Calculated properties

Formula  Symmetry  Method  Volume [Å3/atom]
CoRhY2Zn  Imm2  r²SCAN  19
Ba$_3$CaRh$_2$O$_9$  #15  r²SCAN  15
Li2UCl5  Pmmn  r2SCAN+U  24
CaLa$_3$Pt$_3$  #148  r²SCAN  29
Er2ScIn3Te6  C2/m  r2SCAN+rVV10  32
CoRh$_2$Pt$_5$  #69  r²SCAN  15
Y$_4$As$_3$Te  #47  r2SCAN+rVV10  26
Zr$_2$MnCoIr$_2$Al$_2$  #115  r²SCAN  16
BaGaNbO$_5$  #15  r²SCAN  14
BaAg2GaTe4  I-42m  r2SCAN+rVV10  31
Bi$_3$Pt$_3$O$_{11}$  #201  r²SCAN  12
Sc$_4$AuGeC  #63  r²SCAN  19
Cs$_4$CeY$_3$Se$_8$  #166  r2SCAN+rVV10  33
Ba$_4$CaSn$_3$O$_{12}$  #229  r²SCAN  15
GaRhS$_3$  #62  r²SCAN  21
Zr$_2$TiNi$_2$Pd$_2$As$_4$  #6  r²SCAN  17